Simulation summary

Task: estimate the HSE06 hybrid DFT result for the H_i–Ga_Al pair in wurtzite AlN (charge 0, spin 1/2, about Cs symmetry, nucleus: Al with 4 N at 1.90 to 1.92 Å and 1 H at 1.97 Å, 1.97 Å from the atom with the most spin, mean of 2 alike) (remark: this charge is never the stable one; the isotropic part lacks core polarization).
Answer: principal ²⁷Al hyperfine value (smallest in size) -10.5 MHz, principal ²⁷Al hyperfine value (middle in size) -14.5 MHz and principal ²⁷Al hyperfine value (largest in size) -14.6 MHz